[r2SCAN+D3(BJ)] NbTaLu₄K₂O₁₂ (space group #8): mean high-frequency relative permittivity = 3.861, directionally averaged long-wavelength refractive index = 1.965
[DFT-PBEsol] CaBa₂S₃ (space group #164): modulus of rigidity (Hill average) = 28.59 GPa, modulus of elasticity (Hill average) = 72.11 GPa, C11 = 83.05 GPa, C12 = 29.13 GPa, C13 = 36.61 GPa